Simulation summary

## reaction Ir(CH₂CHCH₂)* + O* → Ir* + CH₂CH(CH₂)O* on Ir(100)
harmonic transition-state theory on optB88-vdW//rev-vdW-DF2 results
remark: the same calculation in rev-vdW-DF2 missed its lab check on barriers; the saddle is only one stage's, and another may be higher; DFT didn't follow the whole path; an earlier saddle may be higher
log10(k_f/s⁻¹) at 200 °C, per site at unit coverages: -0.7
log10(k_f/s⁻¹) at 300 °C, per site at unit coverages: 1.6
log10(k_f/s⁻¹) at 400 °C, per site at unit coverages: 3.3
log10 of the reverse rate constant in s⁻¹ at 300 °C, per site at unit coverages: 5.0

## reaction Rh(C2H4)2(Cp)* → Rh(cyclo[CCHCHCHCH])(C2H4)2* + H* on Rh(100)
harmonic transition-state theory on rev-vdW-DF2 results
remark: this method missed its lab check on barriers; an adsorbate's ring lies on the surface, and has nearly left its metal; the barrier may be far too high, as the path may not begin at the reactant's lowest pose
base-10 logarithm of the forward reaction rate constant in s⁻¹ at 200 °C: 9.4
base-10 logarithm of the forward reaction rate constant in s⁻¹ at 300 °C: 9.9
base-10 logarithm of the forward reaction rate constant in s⁻¹ at 400 °C: 10.3
log10 of the reverse rate constant in s⁻¹ at 300 °C, per site at unit coverages: 3.2

## the reaction Ru(C2H5)Cp(CO)2* → RuCp(CO)2* + C2H5* on Ru(10-15) precovered with 4.1 C2H5 per nm², 1.69 nm² cell
harmonic transition-state theory on r2SCAN+rVV10//rev-vdW-DF2 results
remark: the same calculation in rev-vdW-DF2 missed its lab check on clean surfaces' barriers; may be too fast, as any rise to the separated fragments isn't counted
base-10 logarithm of the forward reaction rate constant in s⁻¹ at 200 °C: 6.3
base-10 logarithm of the forward reaction rate constant in s⁻¹ at 300 °C: 7.6
base-10 logarithm of the forward reaction rate constant in s⁻¹ at 400 °C: 8.5

## the reaction SiH4* → SiH3* + H* on Mo(321) precovered with 5.4 Si per nm², 1.11 nm² cell
harmonic transition-state theory on r2SCAN+rVV10//rev-vdW-DF2 results
remark: the same calculation in rev-vdW-DF2 missed its lab check on clean surfaces' barriers; an adsorbed state may be short-lived; it may split as it lands
base-10 logarithm of the forward reaction rate constant in s⁻¹ at 200 °C: 12.9
base-10 logarithm of the forward reaction rate constant in s⁻¹ at 300 °C: 12.9
base-10 logarithm of the forward reaction rate constant in s⁻¹ at 400 °C: 12.9